Calculations on the band of the scissor of CH2 bonded to two Ir (one mode per cell) at the reacting site after the step Me* → CH2* + H* (earlier: Me is adsorbed alone) on bare Ir(111) (1.0 nm² cell) with r2SCAN+rVV10 (remark: such values missed their lab check in r2SCAN+rVV10; other bonds also changed, which the equation doesn't show; the product may have lower forms) yield a harmonic vibrational wavenumber ν̃ of 1387 cm^-1 and a harmonic freq. (deuterated, H → D) of 1026 cm^-1.
With HSE06, we obtain for a substitutional tin impurity at the hafnium site complexed with a substitutional tin impurity at the hafnium site (Sn_Hf–Sn_Hf) in monoclinic HfO2 (q = +1, S = 1/2, approximately C1 symmetry) a spin population summed over all Hf atoms of -0.03 electrons, a spin population summed over all O atoms of 1.04 electrons and a spin population summed over all Sn atoms of -0.01 electrons.
Calculations on a single O adatom on uncoated GaAs(110) with transition-state theory on PBEsol with r2SCAN+rVV10's prefactor (remark: the same calculation in r2SCAN+rVV10 missed its lab check on barriers; the saddle lies beneath the surface) yield an adatom hop rate per path along the second-easiest diffusion direction at 25 °C of 1.1e-17 s⁻¹, an adatom hop rate per path along the second-easiest diffusion direction at 100 °C of 1.1e-11 s⁻¹, an adatom hop rate per path along the second-easiest diffusion direction at 250 °C of 7.8e-05 s⁻¹ and an adatom hop rate per path along the second-easiest diffusion direction at 400 °C of 0.49 s⁻¹.
With DD-PBE0 on HSE06 geometries, we obtain for a substitutional carbon impurity at the oxygen site complexed with a substitutional zirconium impurity at the aluminum site (C_O–Zr_Al) in alpha-Al2O3 (space group R-3c) (charge 0, spin 1/2, about C1 symmetry, nucleus: Al with 5 O at 1.87 to 2.05 Å and 1 C at 1.92 Å, 1.92 Å from the atom with the most spin) (remark: the isotropic part lacks core polarization) a ²⁷Al isotropic hyperfine coupling constant of -36.6 MHz and an axial part b of the aluminum-27 hyperfine interaction (A∥ = A_iso + 2b) of 0.53 MHz.
Calculations on a substitutional cobalt impurity at the yttrium site (Co_Y) in cubic Y2O3 (space group Ia-3) (charge -2, spin 1, on the Y site with 6 O at a mean 2.28 Å, about C1 symmetry, nucleus: Y with 6 O at 2.23 to 2.34 Å, 3.28 Å from the atom with the most spin) with DD-PBE0 on HSE06 geometries (remark: hardly checked against measurements for such a metal; the isotropic part lacks core polarization) yield an A_iso(⁸⁹Y) of 4.99 MHz and an A_dip(⁸⁹Y) (A∥ = A_iso + 2A_dip) of 0.27 MHz.
With PBEsol, we obtain for the band of the Si-O stretch of OH bonded to Si (3 modes per cell) at the reacting site after the step O-HfCl3* + MeNH2 → O-HfCl2(NHMe)* + HCl (earlier: HfCl4 binds at O-H and loses Cl as HCl) on α-cristobalite SiO2(101) surface with 4.9 single silanol groups per nm² (1.6 nm² per periodic cell) (remark: another conformer than in r2SCAN+rVV10; the product may have lower forms) a mean bond length ⟨r⟩ of the stretching bonds of 1.623 Å.
With PBE0-D3(BJ)/SMD//B3LYP-D4, we obtain for the aqueous-phase reaction between H2O and Ti(OH)(OSiH3)3 forming SiH3(OH) and Ti(OH)2(OSiH3)2 (un-ionized molecules at 1 M in pure water, without explicit solvation) (remark: checked against only a few measurements) a reaction Gibbs energy Δ_rG at 25 °C of 14.3 kJ/mol.
With PBEsol on HSE06 geometries, we obtain for Au on Si's site next to interstitial Li in diamond cubic Si (space group Fd-3m) (charge -1, spin 1/2, about C1 symmetry, nucleus: Si with 4 Si at 2.35 to 2.37 Å, 5.88 Å from the atom with the most spin) a site spin magnetisation (Voronoi-cell integration) of 0.030 electrons.